Computed values

[r2SCAN+rVV10] Ag3TeS4 (space group Pmn21): nearest-neighbour Te–S distance = 2.40 Å, nearest-neighbour Ag–S distance = 2.46 Å